## titanium nitride TiN (space group Fm$\bar{3}$m, cubic), under [110] uniaxial compressive stress
r²SCAN results
length of the most stretched Ti–N bond at 10% compressive strain: 2.137 Å
length of the most stretched Ti–N bond at 12% compressive strain: 2.136 Å
length of the most stretched Ti–N bond at 14% compressive strain: 2.134 Å
length of the most stretched Ti–N bond at 16% compressive strain: 2.132 Å
length of the most stretched Ti–N bond at 18% compressive strain: 2.124 Å